{"compound": "iridium", "space_group": "Fm-3m, No. 225", "system": "decohesion at a (100) layer of interstitial hydrogen atoms, 27.08 H per nm² or 2 per primitive cell of the plane, neutral cell, cut between atomic planes 1.92 Å apart", "method": "r2SCAN", "remark": "not checked against measurements; the guests by themselves already part the crystal", "change in rigid work of separation per H atom relative to the pure crystal [eV]": -1.52, "ideal cleavage strength (rigid separation) [GPa]": 0.81, "relative change in cohesive strength (peak traction) vs. the pure crystal [%]": -98.3}